First-principles data

Q: What does DD-PBE0 on HSE06 geometries give for Al replacing Zn neighboring Cu replacing Zn (Al_Zn–Cu_Zn) in wurtzite zinc monoxide (charge +1, spin 1/2, about Cs symmetry, nucleus: Zn with 4 O at 1.97 to 1.99 Å, 3.18 Å from the atom with the most spin, mean of 2 alike)?
A: The quadrupole coupling eQVzz/h of ⁶⁷Zn is -3.04 MHz and the net spin on the atom (in its Voronoi cell) is 0.001 electrons.